Simulation summary

Within r²SCAN, La2RhSn6 (Amm2) is found to have a real part of the dielectric constant at a wavelength of 633 nm of 2.1 and an Im(ε) at 633 nm of 19. Zr3Ti (Imm2) was studied in r²SCAN, where its real part of the dielectric constant at a wavelength of 633 nm equals -3.6 and its Im(ε) at 633 nm equals 30. CuGaAl intermetallic (F4̄3m) was studied in r²SCAN, where its real part of the dielectric constant at a wavelength of 633 nm equals -0.11 and its Im(ε) at 633 nm equals 9.0. Within r²SCAN, Y₃RhIn₅ intermetallic (P6̄2m) is found to have a real part of the dielectric constant at a wavelength of 633 nm of 4.5 and an Im(ε) at 633 nm of 24. Within r²SCAN, BaPdN (barium palladium nitride) (P4₂/mmc) is found to have a real part of the dielectric constant at a wavelength of 633 nm of 2.7 and an Im(ε) at 633 nm of 3.5. Within r²SCAN, VFeRuZn intermetallic (F4̄3m) is found to have a real part of the dielectric constant at a wavelength of 633 nm of 3.7 and an Im(ε) at 633 nm of 34. Cu8Ag (I4/mmm) was studied in r²SCAN, where its real part of the dielectric constant at a wavelength of 633 nm equals -11 and its Im(ε) at 633 nm equals 7.8. Within r²SCAN, TaWFe₄ intermetallic (F4̄3m) is found to have a real part of the dielectric constant at a wavelength of 633 nm of 4.0 and an Im(ε) at 633 nm of 32. Within r²SCAN, Sc₈AsP₃Te₄ (R3̄m) is found to have a real part of the dielectric constant at a wavelength of 633 nm of 6.4 and an Im(ε) at 633 nm of 9.7. Within r²SCAN, SrPtSn4 (Cmcm) is found to have a real part of the dielectric constant at a wavelength of 633 nm of -11 and an Im(ε) at 633 nm of 22. Within r²SCAN, YPdSi2 (Pnma) is found to have a real part of the dielectric constant at a wavelength of 633 nm of 3.5 and an Im(ε) at 633 nm of 22. Within r²SCAN, Cu₈AuZn₄ intermetallic (Pmm2) is found to have a real part of the dielectric constant at a wavelength of 633 nm of -16 and an Im(ε) at 633 nm of 8.9.